DFT results

compound	case	theory	remark	result
loss of one F atom from adsorbed RuOF2 to the Ru(0001) surface, leaving RuOF* and F*	-	optB88-vdW//rev-vdW-DF2	the same calculation in rev-vdW-DF2 missed its lab check	activation energy from the adsorbed reactant 0.21 eV; apparent activation barrier, referenced to the gas-phase reactant -3.99 eV
the reaction HCl* → Cl* + H* on Ir(111) precovered with 5.8 O per nm²	1.03 nm² cell	rev-vdW-DF2	this method missed its lab check on clean surfaces' barriers; an adsorbed state may be short-lived	activation energy from the adsorbed reactant 0.19 eV
MoO2(CH3)Br* → MoO2Br* + CH3* on Mo(110)	-	r2SCAN+rVV10//rev-vdW-DF2	the same calculation in rev-vdW-DF2 missed its lab check	activation energy from the adsorbed reactant 0.36 eV
the reaction CH2CHC* → CHCHC* + H* on Rh(211)	-	RPBE//rev-vdW-DF2	-	activation energy from the adsorbed reactant 0.38 eV
the reaction SiI* → I* + Si* on Si/Ti-terminated C54-TiSi2(131) (axes a < b < c)	-	rev-vdW-DF2	this method missed its lab check; the surface itself rearranges	activation energy from the adsorbed reactant 0.26 eV